DFT results

crystal & space group & theory & result \\
\hline
V$_2$CrNi$_6$ & C2/m & r2SCAN & mean atoms-in-molecules (AIM) charge on V 1.06 e; mean atoms-in-molecules (AIM) charge on Cr 0.57 e; mean atoms-in-molecules (AIM) charge on Ni -0.45 e \\
Mn$_3$GeC & I4/mcm & r2SCAN & mean atoms-in-molecules (AIM) charge on Mn 0.71 e; mean atoms-in-molecules (AIM) charge on Ge -0.61 e; mean atoms-in-molecules (AIM) charge on C -1.51 e \\
Ca$_6$AuGa$_5$ & Cmmm & r2SCAN & mean atoms-in-molecules (AIM) charge on Ca 1.32 e; mean atoms-in-molecules (AIM) charge on Au -1.61 e; mean atoms-in-molecules (AIM) charge on Ga -1.26 e \\
NaCoIO$_6$ & P312 & r2SCAN & mean atoms-in-molecules (AIM) charge on Na 0.91 e; mean atoms-in-molecules (AIM) charge on Co 1.67 e; mean atoms-in-molecules (AIM) charge on I 3.56 e; mean atoms-in-molecules (AIM) charge on O -1.02 e \\
YPd2In2 & P4/nmm & r2SCAN & mean atoms-in-molecules (AIM) charge on Y 1.76 e; mean atoms-in-molecules (AIM) charge on Pd -0.98 e; mean atoms-in-molecules (AIM) charge on In 0.10 e \\
LiCeYS4 & Imma & r²SCAN+rVV10 & mean atoms-in-molecules (AIM) charge on Li 0.91 e; mean atoms-in-molecules (AIM) charge on Ce 1.98 e; mean atoms-in-molecules (AIM) charge on Y 2.02 e; mean atoms-in-molecules (AIM) charge on S -1.23 e \\
Bi$_3$(TeO$_6$)(BO$_3$) & P6$_3$ & r2SCAN & mean atoms-in-molecules (AIM) charge on Bi 2.05 e; mean atoms-in-molecules (AIM) charge on B 2.39 e; mean atoms-in-molecules (AIM) charge on Te 3.40 e; mean atoms-in-molecules (AIM) charge on O -1.33 e \\
MgSb$_2$O$_6$ & P4$_2$/mnm & r2SCAN & mean atoms-in-molecules (AIM) charge on Mg 1.77 e; mean atoms-in-molecules (AIM) charge on Sb 3.12 e; mean atoms-in-molecules (AIM) charge on O -1.33 e \\